Computed values

rev-vdW-DF2 predicts that VHfTaC3 in P-3m1 (uniaxial strain ∥ [0001]: +1.6%, transverse dimensions constant) has a calculated E_gap of 0.00 eV.
PBE0@PBE gives S in P3_121 a calculated E_gap of 3.48 eV. In experiments on S (Fddd), the band gap is 2.65 eV (direct).
HSE06@PBE predicts that Si2As2O in Cmc2_1 has a calculated E_gap of 1.84 eV.
DFT-PBE predicts that HfSiC2 in P6_3mc (biaxial ε_∥ = -0.8%, (0001) plane) has a calculated E_gap of 1.02 eV.
HSE06@PBE gives SrHfO3 in Imma a calculated E_gap of 5.75 eV. When SrHfO3 (cubic perovskite, Pm-3m) is measured, the band gap is 6.1 eV.
rev-vdW-DF2 gives LiInHf2O6 in Pmm2 (at 12 gigapascals) a calculated E_gap of 1.27 eV.
DFT-PBEsol predicts that ZrTiSi4 in Amm2 (at 8 gigapascals) has a calculated E_gap of 0.00 eV.
HSE06@PBE predicts that cubic CsPbBr3 in Pm-3m (under +1.5% shear between [110] and [001]) has a calculated E_gap of 1.96 eV.